Calculated properties

Q: What does r²SCAN+rVV10 give for Na3Mn2Se4 (C2/c)?
A: The E_hull is 20 meV per atom, the cohesive energy Ec is 3.43 eV/atom and the mass per unit volume is 3.89 g/cm3.

Task: estimate the r²SCAN+rVV10 result for CH₃Cl₃Te (P2₁/c).
Answer: elastic constant C11 19.9 GPa, elastic constant C12 8.6 GPa, elastic constant C13 9.1 GPa, elastic constant C22 14.6 GPa, elastic constant C23 10.4 GPa and elastic constant C33 17.8 GPa